[a learned potential, on a structure that the potential relaxed and DFT didn't] LaTa10C9 (space group P4mm, No. 99): volume by a learned potential, on a structure that it relaxed and DFT didn't = 13.87 Å³ per atom, formation energy by a learned potential, on a structure that it relaxed and DFT didn't = -0.535 eV per atom, energy above rivals by a learned potential, on a structure that it relaxed and DFT didn't = 174 meV per atom
[a learned potential, on a structure that the potential relaxed and DFT didn't] Ta3W2Sn (space group Cmcm): volume by a learned potential, on a structure that it relaxed and DFT didn't = 18.37 Å³ per atom, formation energy by a learned potential, on a structure that it relaxed and DFT didn't = -0.028 eV per atom, energy above rivals by a learned potential, on a structure that it relaxed and DFT didn't = 92 meV per atom
[a learned potential, on a structure that the potential relaxed and DFT didn't] Mg3Al4O9 (space group C2/m): volume by a learned potential, on a structure that it relaxed and DFT didn't = 8.58 Å³ per atom, formation energy by a learned potential, on a structure that it relaxed and DFT didn't = -3.298 eV per atom, energy above rivals by a learned potential, on a structure that it relaxed and DFT didn't = 92 meV per atom
[a learned potential, on a structure that the potential relaxed and DFT didn't] BaTcO3 (space group P63/mmc, No. 194): volume by a learned potential, on a structure that it relaxed and DFT didn't = 14.45 Å³ per atom, formation energy by a learned potential, on a structure that it relaxed and DFT didn't = -2.230 eV per atom, energy above rivals by a learned potential, on a structure that it relaxed and DFT didn't = 106 meV per atom
[a learned potential, on a structure that the potential relaxed and DFT didn't] ScSiSe (space group P4/nmm, No. 129): volume by a learned potential, on a structure that it relaxed and DFT didn't = 18.29 Å³ per atom, formation energy by a learned potential, on a structure that it relaxed and DFT didn't = -1.131 eV per atom, energy above rivals by a learned potential, on a structure that it relaxed and DFT didn't = 137 meV per atom
[a learned potential, on a structure that the potential relaxed and DFT didn't] Ca4ScSn3 (space group I4/mcm, No. 140): volume by a learned potential, on a structure that it relaxed and DFT didn't = 28.51 Å³ per atom, formation energy by a learned potential, on a structure that it relaxed and DFT didn't = -0.736 eV per atom, energy above rivals by a learned potential, on a structure that it relaxed and DFT didn't = -7 meV per atom
[a learned potential, on a structure that the potential relaxed and DFT didn't] Mg2Pt6Si (space group P-62m, No. 189): volume by a learned potential, on a structure that it relaxed and DFT didn't = 14.64 Å³ per atom, formation energy by a learned potential, on a structure that it relaxed and DFT didn't = -0.543 eV per atom, energy above rivals by a learned potential, on a structure that it relaxed and DFT didn't = 147 meV per atom
[a learned potential, on a structure that the potential relaxed and DFT didn't] Hf2B2O7 (space group P-1): volume by a learned potential, on a structure that it relaxed and DFT didn't = 9.00 Å³ per atom, formation energy by a learned potential, on a structure that it relaxed and DFT didn't = -3.307 eV per atom, energy above rivals by a learned potential, on a structure that it relaxed and DFT didn't = 70 meV per atom